TiTaPt2 [Cmmm] by r2SCAN → states at Fermi level with spin-orbit coupling 0.49 per eV per atom, cohesive energy with spin-orbit coupling 6.44 eV/atom